Computed values

Formula; Symmetry; Functional; Result
CuLiO₂; C2/m; r2SCAN; magnetic moment per atom 0.00 μB/atom
Pt₃B; P6₃22; r2SCAN; "shear modulus 34 GPa; Young's modulus (Y) 96 GPa"
In₂BaSiSe₂S₄; Fdd2; HSE06+D3; formation energy from the elements -1.04 eV/atom
AlBiBa₂O₆; P-3m1; HSE06; calculated energy gap 2.22 eV
TiAg₃Cl₆; P-31c; r2SCAN; "largest local moment 0.83 μ_B; saturation magnetisation μ_0M_s 0.00 T"
Li₃SbAs₂O₉; P-3; r²SCAN+rVV10; effective mass of electrons 0.63 m_0
SnZrSeS₂; Pnma; HSE06; calculated min. direct gap 1.25 eV
Sb₁₅IF₄₈; Cm; optB86b-vdW; "theoretical density 4.56 g cm⁻³; formation energy with respect to competing phases 36 meV/atom"